Crystal & System & Functional & Remark & Ea [eV] & Reverse reaction barrier with the products still adsorbed [eV] \\
\hline
Si(111) with one Cl bonded to every outermost Si atom & etch step (*Si)SiCl3 + *Si-Cl → *Si-*Si + SiCl4(g), where the two that stay were already bonded before the step (SiCl4 leaving, with a neighbour's Cl; once the site has reacted with 2 HCl), 1.15 nm² cell & RPBE//r2SCAN+rVV10 & r2SCAN+rVV10 missed its lab check on barriers; includes the strain of a crowded layer & -0.21 & 1.55 \\